crystal	system	functional	result
otherwise H-passivated Si(001)-2×1 surface	reaction SnH4(g) → SnH3* + H* (dissociative adsorption) at the two atoms of one dimer (bare Ge and bare Ge), in-plane supercell area 2.36 nm²	r2SCAN+rVV10	Sn-Ge distance at the transition state (a bond that the reaction forms) 3.18 Å; H-Ge distance at the transition state (a bond that the reaction forms) 1.68 Å; Sn-H distance at the transition state (a bond that the reaction breaks) 1.97 Å; lower bound on the transition state's imaginary frequency 80 cm-1
H-covered Ge(111)	reaction SnH4(g) + H* → SnH3* + H2(g) (exchange with a surface group; the two bonds swap partners) at a surface Ge atom, 1.25 nm² cell	r2SCAN+rVV10	Sn-Ge distance at the transition state (a bond that the reaction forms) 3.54 Å; H-H distance at the transition state (a bond that the reaction forms) 0.85 Å; Sn-H distance at the transition state (a bond that the reaction breaks) 2.13 Å; Ge-H distance at the transition state (a bond that the reaction breaks) 2.02 Å; lower bound on the transition state's imaginary frequency 490 cm-1